bare Si(001)-2×1, band of the bend of SiH bonded to two Cl and Ge (the lower in wavenumber of 2 such; one mode per cell) at the reacting site after the step SiH2Cl2(g) → SiHCl2* + H* (at neighbouring atoms of two dimers in one row (bare Ge and bare Ge)), 2.4 nm² surface cell
functional: rev-vdW-DF2
remark: the product may have lower forms
harmonic wavenumber: 697 cm-1

α-cristobalite SiO2(101) surface with 4.9 single silanol groups per nm², band of the Hf-O stretch of O bonded to C and Hf (2 modes per cell) at the reacting site after the step O-H* + Hf(OMe)4 → O-Hf(OMe)3* + MeOH, 1.6 nm² surface cell
functional: rev-vdW-DF2
remark: such values missed their lab check in r2SCAN+rVV10; the product may have lower forms; less sure, as it couples to atoms that were held
harmonic wavenumber (intensity-weighted mean): 471 cm-1

(0001)-oriented β-Si3N4 with 6.0 NH2 and 6.0 NH surface species per nm², loss peak (mostly the scissor of NH2 bonded to Si) in the infrared difference spectrum (after less before, reacting groups only, field normal to the surface, 20 cm-1 line width) of the step N-H* + Hf(NEtMe)4 → N-Hf(NEtMe)3* + HNEtMe, 1.5 nm² surface cell
functional: r²SCAN+rVV10
remark: such values missed their lab check in r2SCAN+rVV10; the product may have lower forms
harmonic wavenumber: 1535 cm-1